According to MEAM (force field), B33 CuZr (ε_[001] = +3%, uniaxial) (remark: doubtful: it relaxed to a cell whose proportions differ from the given one's by over 8%) has an atomic volume of 17.7 Å^3/atom.